Calculated properties

Task: estimate the r²SCAN result for Gd on Ce's site in ceria (CeO2) in Fm-3m.
Answer: distance from the Gd atom to its nearest neighbour, O (charge +2) 2.22 Å and displacement of the Gd atom from the lattice site (charge +2) 0.35 Å